Within PBEsol, cubic perovskite KMgCl3 is found to have a polycrystalline shear modulus in the Voigt-Reuss-Hill approximation of 19.94 GPa, a polycrystalline Young's modulus (Hill) of 50.19 GPa, an elastic stiffness coefficient c11 of 65.84 GPa, an elastic stiffness coefficient c12 of 18.96 GPa and an elastic stiffness coefficient c44 of 17.90 GPa.
Within MACE-MPA-0 (machine-learned potential), Sc3Pd2GaSn3 (space group P-6) is found to have a polycrystalline shear modulus in the Voigt-Reuss-Hill approximation of 35.92 GPa, a polycrystalline Young's modulus (Hill) of 94.88 GPa, an elastic stiffness coefficient c11 of 137.7 GPa, an elastic stiffness coefficient c12 of 62.85 GPa, an elastic stiffness coefficient c13 of 71.81 GPa and an elastic stiffness coefficient c33 of 109.3 GPa.